Calculated properties

Mn₃O₄Rb₂ [P1̄], Fe_Mn (site 2 of 2), 1 in 12 / DFT (r2SCAN) (remark: not the ground state) / net spin moment of the cell: 59 μB / largest spin moment on one atom: 4.183 μB
AgCu2PS4 [Pmn21] / hybrid DFT (HSE06) / energy of formation: -0.37 eV/atom
cadmium iron oxide [I4₁/amd], neutral V_Cd, 28-atom cell / DFT-PBEsol / net spin moment of the cell: 0.007 μB / largest spin moment on one atom: 3.220 μB
AgCuMg₃Y₃Zn [P6̄], neutral Znᵢ, 27-atom cell / hybrid DFT (HSE06) (remark: doubtful: a label or description may not fit the structure that was computed) / density of states within about 0.4 eV of the Fermi level: 0.579 states/eV per atom
Sr6TeS4Se [C2/m] / hybrid DFT (HSE06) / energy of mixing from Sr6S5Se and Sr6Te5Se in the C2/m structure: 27.72 meV/atom
gadolinium oxide chloride [P4/nmm] / HSE03 / largest spin moment on one atom: 6.930 μB
LuF3 [Pm-3m], Hf substituting for Lu, 1 in 8 / r2SCAN+D3(BJ)-ATM (remark: doubtful: the moment doesn't fit the electron count, so bands are partly filled on this k-mesh) / net spin moment of the cell: 0.859 μB / largest spin moment on one atom: 0.338 μB
CsNa₂S₄Ta [I4̄2m] / hybrid DFT (HSE06) / volume: 30.0 Å³/atom
Ir₂Sc₃Zn [P4/mmm], neutral Ir_Zn, 24-atom cell, from the pure elements / DFT (r2SCAN) / defect formation energy: -1.21 eV
IrO₆RuSr [P312] / BEEF-vdW / net moment: 0.11 μB/atom
tetragonal GeS2 [I-42d], neutral Xe interstitial, 30-atom cell, Ge-rich / hybrid DFT (HSE06) (remark: doubtful: it includes the strain energy of another functional's geometry) / defect formation energy: 3.85 eV
AuPt₅ [P4/mmm], Ni_Pt (site 3 of 3), 5% Ni / DFT (LDA) (remark: doubtful) / density of states within about 0.4 eV of the Fermi level: 1.396 states/eV per atom
Sb₃Se₂Te₂(010) surface [C2/m], 10.7 Å film / r2SCAN+D3(BJ)-ATM (remark: doubtful: it includes the strain energy of another functional's geometry) / surface energy: 0.38 J/m2
Rb4Mg4BiAs3 [I4mm] / hybrid DFT (HSE06) / computed band gap: 1.42 eV
F₈HfSn₂, ultrathin sheet / hybrid DFT (HSE06) / electron affinity: 1.37 eV
GaLaNi₂ [R3̄m], Fe_Ni, 1 in 16 / DFT (r2SCAN) / substitution energy: 1.51 eV
W2S3Se [P2/m] / r2SCAN+D3(BJ) / energy of formation: -0.89 eV/atom
AsCu₅Se₆ [C2/m], neutral V_Se (site 1 of 2), 36-atom cell, from the pure elements / hybrid DFT (HSE06) (remark: doubtful: it includes the strain energy of another functional's geometry) / defect formation energy: -0.04 eV
Ca3Zn2Si4 [C2/m], (010) surface, 6.1 Å film / DFT (LDA) (remark: doubtful: the cell's symmetry or starting geometry may have kept it from a lower structure) / density of states within about 0.2 eV of the Fermi level: 0.437 states/eV per atom
AgCNO [R3̄], neutral C_N, 24-atom cell, from the pure elements / DFT-PBEsol / defect formation energy: 0.79 eV
VNbO4 [Cmm2] / GAM / computed band gap: 0.00 eV
Ga₄Se₃Te₃ [Cm] / rMS-RPBEl (remark: doubtful) / hole mass (harmonic mean over directions): 0.923 m_e
CoLa₆Rh(112̄0) surface [R3̄], 10.1 Å film / BEEF-vdW / density of states within about 0.2 eV of the Fermi level: 1.368 states/eV per atom
Ag₅Sc [P4/mmm] / r2SCAN-L / density of states within about 0.4 eV of the Fermi level: 0.447 states/eV per atom